Computed values

HSE06 gives a nanosheet of PuBr3 (remark: doubtful) an EA of 4.0 eV.
WC predicts that a nanosheet of CdSnSeTe (-1% biaxial strain in its plane) (remark: doubtful) has an EA of 4.5 eV.
r²SCAN predicts that a nanosheet of In3GaTe4 (-0.75% uniaxial strain along a shortest lattice vector) (remark: doubtful) has an EA of 3.9 eV.
HSE06 predicts that a nanosheet of In2TeSe (remark: doubtful) has an EA of 4.3 eV.
HSEsol predicts that a sheet of SnGeBi4Se8 (remark: doubtful) has an EA of 5.8 eV.
PBEsol gives a nanosheet of Sc2Sb2STe5 (remark: doubtful) an EA of 4.3 eV.
WC predicts that a nanosheet of GaB3N2P2 has an EA of 3.5 eV.
r²SCAN predicts that a nanosheet of SnSe (+1.5% biaxial strain in its plane) (remark: doubtful: it relaxed to a cell whose proportions differ from the given one's by over 8%) has an EA of 3.2 eV.
vdW-DF3-opt2 gives a nanosheet of Sn2SeTe an EA of 3.7 eV.
r²SCAN gives a nanosheet of NpI3 an EA of 3.9 eV.
HSE06 gives a nanosheet of PbFI an EA of 4.0 eV.
PBEsol gives a nanosheet of YTeCl (on the lattice of BiTeCl) (remark: doubtful) an EA of 4.3 eV.
HISS gives a nanosheet of WMo2S6 (+4.5% biaxial strain in its plane) an EA of 5.2 eV.
r²SCAN gives a nanosheet of TiSn3Se8 an EA of 5.9 eV.
r²SCAN gives a nanosheet of USbAsO6 (+3% biaxial strain in its plane) (remark: doubtful) an EA of 4.4 eV.
PBEsol+D3 gives a sheet of Sb2S3 (+1.6% uniaxial strain along a shortest lattice vector) an EA of 4.4 eV.
r²SCAN gives a sheet of Ge2Bi2Te5 an EA of 4.2 eV.
HSE06 gives a sheet of ZrSe2 (on the lattice of ZrS2) an EA of 5.0 eV.
LDA predicts that a nanosheet of In2Si2P3Br3 (on the lattice of Al2Si2P3Br3) (remark: doubtful) has an EA of 4.5 eV.
HSE06@PBE predicts that a nanosheet of Sb4S3Se3 (+2% biaxial strain in its plane) (remark: doubtful) has an EA of 4.4 eV.
TASK predicts that a nanosheet of HfZrTi2Se8 (+1% uniaxial strain in its plane, at right angles to a shortest lattice vector) has an EA of 5.2 eV.
HSE06@PBE gives a nanosheet of Ga2SeS (remark: doubtful) an EA of 3.3 eV.
WC gives a nanosheet of MgCl2 (-0.5% biaxial strain in its plane) an EA of 1.9 eV.
PBE0@PBE gives a nanosheet of Sn2SSe an EA of 2.9 eV.